Simulation summary

Compound	Symmetry	Functional	E$_f$ [eV atom⁻¹]
VHf$_2$S$_2$Se$_4$	Cm	r2SCAN+D3(BJ)	-1.37